Computed values

We ran PBEsol on the rhombohedral NaGdSe2 (11-20) surface [R-3m] (film 6.2 angstroms in thickness) and found that its mean distance to the nearest neighbour is 2.804 Å, its distance between the film's outermost nuclei is 4.200 Å and its shortest distance between two atoms is 2.730 Å.

When the (010) surface of FeBi2F8 [C2/m] (3.7 Å film) is calculated with HSE06, the mean distance to the nearest neighbour is 2.056 Å, the distance between the film's outermost nuclei is 2.701 Å and the shortest distance between two atoms is 1.947 Å.

We ran r2SCAN on the tetragonal NaAlSi (100) surface [P4/nmm] (film 6.2 angstroms in thickness) and found that its mean distance to the nearest neighbour is 2.701 Å, its distance between the film's outermost nuclei is 4.429 Å and its shortest distance between two atoms is 2.430 Å.

We ran r2SCAN on the (11-20) surface of AgCuAl4 [P3m1] (8.5 Å film) and found that its mean distance to the nearest neighbour is 2.613 Å, its distance between the film's outermost nuclei is 7.107 Å and its shortest distance between two atoms is 2.397 Å.

When a 2D slab of monoclinic ZrPt2S2Se4 [Cm] (1L) is calculated with HSE06+D3, the mean distance to the nearest neighbour is 2.468 Å, the height between the outermost atoms is 3.191 Å, the lattice constant a is 3.658 Å and the lattice constant b is 18.27 Å.

When a 2D slab of monoclinic WMoS2Te2 [P2/m] (1L) is calculated with HSE06+D3, the mean distance to the nearest neighbour is 2.496 Å, the height between the outermost atoms is 3.361 Å, the lattice constant a is 3.314 Å and the lattice constant b is 5.743 Å.

When a (010)-oriented slab of LaYIrGa (thickness: approx. 10 Å, indexing: ordered cell, substitution: In for outermost Ga) is calculated with PBEsol, the mean distance to the nearest neighbour is 2.719 Å, the height between the outermost atoms is 9.054 Å and the distance from a replaced site to the nearest atom of the rest of the film is 2.707 Å.

When the (11-20) surface of BaGaAl [P-6m2] (4.4 Å film) is calculated with r2SCAN, the mean distance to the nearest neighbour is 2.756 Å, the distance between the film's outermost nuclei is 2.476 Å and the shortest distance between two atoms is 2.387 Å.

We ran r²SCAN+D3(BJ) on a sheet of Ga3SeS2 [Cm] (2 layers) and found that its mean distance to the nearest neighbour is 2.362 Å, its height between the outermost atoms is 12.55 Å and its mean spacing of the layers is 7.845 Å.

When the trigonal CdGeTeO6 (11-20) surface [P312] (film 10.1 angstroms in thickness) is calculated with r2SCAN, the mean distance to the nearest neighbour is 1.897 Å, the distance between the film's outermost nuclei is 9.617 Å and the shortest distance between two atoms is 1.702 Å.

We ran r2SCAN on the tetragonal Co3Ga2Al (110) surface [P4/mmm] (film 4.0 angstroms in thickness) and found that its mean distance to the nearest neighbour is 2.455 Å, its distance between the film's outermost nuclei is 2.448 Å and its shortest distance between two atoms is 2.448 Å.

When the MoSi2-type Au2Al (101) surface (film 6.2 angstroms in thickness) is calculated with r2SCAN, the mean distance to the nearest neighbour is 2.532 Å, the distance between the film's outermost nuclei is 5.160 Å and the shortest distance between two atoms is 2.502 Å.

When the (100) surface of CrB-type LaGa [Cmcm] (8.9 Å film) is calculated with r2SCAN, the mean distance to the nearest neighbour is 2.827 Å, the distance between the film's outermost nuclei is 6.899 Å and the shortest distance between two atoms is 2.556 Å.

We ran r2SCAN on the tetragonal Sc2NiAg (110) surface [P4/mmm] (film 6.7 angstroms in thickness) and found that its mean distance to the nearest neighbour is 2.698 Å, its distance between the film's outermost nuclei is 4.563 Å and its shortest distance between two atoms is 2.500 Å.

When the orthorhombic Sc2NiAs (010) surface [Amm2] (film 3.7 angstroms in thickness) is calculated with r2SCAN, the mean distance to the nearest neighbour is 2.477 Å, the distance between the film's outermost nuclei is 1.921 Å and the shortest distance between two atoms is 2.438 Å.

When the trigonal Nb10Ge7 (11-20) surface [P-31m] (film 7.8 angstroms in thickness) is calculated with r2SCAN, the mean distance to the nearest neighbour is 2.614 Å, the distance between the film's outermost nuclei is 6.953 Å and the shortest distance between two atoms is 2.540 Å.

When the (110) surface of Sc4ZrRh [C2/m] (6.3 Å film) is calculated with r2SCAN, the mean distance to the nearest neighbour is 2.644 Å, the distance between the film's outermost nuclei is 5.562 Å and the shortest distance between two atoms is 2.525 Å.

When the hexagonal RhNi3 (0001) surface [P6_3/mmc] (film 8.2 angstroms in thickness) is calculated with r2SCAN, the mean distance to the nearest neighbour is 2.489 Å, the distance between the film's outermost nuclei is 6.139 Å and the shortest distance between two atoms is 2.482 Å.

We ran HSE06 on the monoclinic Cs2TeO2F4 (010) surface [C2/m] (film 12.5 angstroms in thickness) and found that its mean distance to the nearest neighbour is 2.132 Å, its distance between the film's outermost nuclei is 11.87 Å and its shortest distance between two atoms is 1.797 Å.

When the tetragonal KAuC2 (110) surface [P4/mmm] (film 14.9 angstroms in thickness) is calculated with HSE06, the mean distance to the nearest neighbour is 1.886 Å, the distance between the film's outermost nuclei is 12.24 Å and the shortest distance between two atoms is 1.235 Å.

We ran r2SCAN on the cubic LiZrPtGa (110) surface [F-43m] (film 4.4 angstroms in thickness) and found that its mean distance to the nearest neighbour is 2.593 Å, its distance between the film's outermost nuclei is 4.749 Å and its shortest distance between two atoms is 2.514 Å.

We ran r2SCAN on the (10-10) surface of W6Ag [R-3] (10.3 Å film) and found that its mean distance to the nearest neighbour is 2.630 Å, its distance between the film's outermost nuclei is 9.340 Å and its shortest distance between two atoms is 2.508 Å.

When the rhombohedral Mg3La2Zn3 (11-20) surface [R3m] (film 12.5 angstroms in thickness) is calculated with r2SCAN, the mean distance to the nearest neighbour is 2.994 Å, the distance between the film's outermost nuclei is 11.87 Å and the shortest distance between two atoms is 2.926 Å.

When a (010)-oriented slab of Ba3IrO6 (thickness: approx. 12 Å, indexing: ordered cell, substitution: Se for outermost O) is calculated with PBEsol, the mean distance to the nearest neighbour is 2.181 Å, the height between the outermost atoms is 13.23 Å and the distance from a replaced site to the nearest atom of the rest of the film is 2.500 Å.